Calculated properties

Task: estimate the PBEsol+DMFT result for Li substituting for Cu in Pd2CuIn in P4/mmm (1 in 8).
Answer: largest lasting moment of a d shell in the paramagnet 0.003 μB and largest instantaneous moment of a d shell 0.651 μB

Q: What does HSE06 give for the (100) surface of Cl4Cs2F2Mn in I4/mmm, No. 139 (13.8 Å film)?
A: The largest spin moment on one atom is 2.835 μB.